Computed values

## H1 K1 O1 (P21, #4)
HSE06+BSE results
ground-state direct-exciton binding energy: 1.091 eV
refractive index at λ = 589 nm from the Bethe–Salpeter equation: 1.690
observed: H1 K1 O1 (P21/m): refractive index 1.486 (at 589 nm, least principal value)